First-principles data

| formula | case | functional | remark | result |
|---|---|---|---|---|
| α-aluminium oxide | copper interstitial defect, net spin 1 μB at charge +2 and 0 μB at charge +1 | DD-r2SCAN | such values missed their lab check | vertical emission energy for radiative electron capture at charge state +2 4.42 eV; vertical photoionisation energy for electron release from charge state +1 7.55 eV; E_em^vert (h⁺ capture, initial q = +1) 2.60 eV; E_opt (vertical), hole photoionization to the valence band from charge +2 5.73 eV |
| CHOH on Cp-precovered Ir(211) (1.6 Cp/nm²) | 1.82 nm² cell | optB88-vdW//rev-vdW-DF2 | the same calculation in rev-vdW-DF2 missed its lab check on clean surfaces | ΔE_f (vs. CH₄(g), H₂O(g), H₂(g)) 0.45 eV |